First-principles data

Within DFT-PBEsol, trigonal Ru₂BiO₆(112̄0) surface (P3̄1m, No. 162) (7.8 Å thin film) is found to have a specific surface energy of 1.22 J/m2.

Within DFT (r2SCAN), the (100) surface of RbKSb2S4 (C2) (7.6 Å film) is found to have a computed band-gap energy of 2.20 eV.